| compound | space group | case | theory | result | expt. |
|---|---|---|---|---|---|
| Co3NiSi4 | R3, no. 146 | - | PBEsol | computed energy gap 0.0 eV | - |
| VO2 (vanadium(IV) oxide) | I4/m, no. 87 | - | PBE | formation energy from the elements -2.3 eV per atom | V2O4 (P21/c): formation enthalpy -344 kcal/mol (298 K) |
| SnBiSbSe4 | R3m, no. 160 | +1% uniaxial deformation along [0001] | r²SCAN | D(E) averaged from about 0.2 eV below to about 0.2 eV above E_F 0.386 states/eV per atom; strain-induced change in total energy 0.173 meV/atom; applied uniaxial stress (σ > 0 for tension) 0.154 GPa | - |
| Cd5HgTe6 | P3m1 | - | LDA | lattice parameter a 4.523 Å; lattice parameter c 22.12 Å; theoretical density 6.474 g cm⁻³; nearest-neighbor distance averaged over all atoms 2.766 Å | - |